{"compound": "wurtzite ZnO", "space_group": "#186", "system": "sodium-vacancy pair (NaZn–VO), charge 0, spin 1/2, about Cs symmetry, nucleus: Zn with 3 O at 1.93 to 1.94 Å, with the most spin, mean of 2 alike", "method": "HSE06 hybrid DFT", "remark": "this charge is never the stable one; the isotropic part lacks core polarization", "⁶⁷Zn principal hyperfine coupling constant (smallest in magnitude) [MHz]": 101, "⁶⁷Zn principal hyperfine coupling constant (intermediate in magnitude) [MHz]": 101, "largest-magnitude principal value of the ⁶⁷Zn hyperfine tensor [MHz]": 122}